First-principles data

## amorphous SiO2 carrying chemisorbed O-Co(C5H5)* (from CoCp2 + O-H*, CpH eliminated), 4.1 OH per nm², H2 adsorbed, in-plane cell area 1.45 nm², pressure of the gas 10 Pa
transition-state theory on ωB97M-V//r2SCAN+rVV10 results
remark: not checked against measurements; one patch of a glass that a learned potential made; the precursor's own reaction is doubtful; the slab has a lower form
log10 of the equilibrium fractional coverage by the intact molecule, ignoring reactions (250 °C): -11.1

## amorphous HfO2 with 6.7 OH per nm², reaction CHO2* + H2O → HCOOH + OH* at a full inhibitor layer of HCOOH (bound by HCOOH + OH* → CHO2* + H2O; 6.7 per nm²), 1.19 nm² cell, gas at 10 Pa
transition-state theory on ωB97M-V//r2SCAN+rVV10 results
remark: r2SCAN+rVV10 missed its lab check on layers' densities and losses; a higher saddle may lie on the way; an unconfirmed saddle; one patch of a glass that a learned potential made; the loss may only thin the layer; with estimated vibrations
log10 of the net rate per site in s⁻¹, ignoring competing reactions (150 °C): -4.3
log10 of the net rate per site in s⁻¹, ignoring competing reactions (250 °C): -2.9
log10 of the net rate per site in s⁻¹, ignoring competing reactions (350 °C): -1.9
log10 of the net rate per site in s⁻¹, ignoring competing reactions (450 °C): -1.1